First-principles data

orthorhombic VCrN2 [Pmm2] was studied in PET-OMat-S (machine-learned potential), where its lowest optical phonon frequency at Γ (imaginary shown as negative) equals 277.2 cm-1.